DFT results

N2H4* → NH2NH* + H* on Ru(0001) with 1.3 hfac ligands per nm² preadsorbed, 1.59 nm² cell, hfac: hexafluoroacetylacetonate / harmonic transition-state theory on r²SCAN+rVV10//rev-vdW-DF2 (remark: the same calculation in rev-vdW-DF2 missed its lab check on clean surfaces' barriers; any barrier to entering the layer is left out) / log10 of the reactive sticking probability at 300 °C, assuming no blocking by the layer: 0.0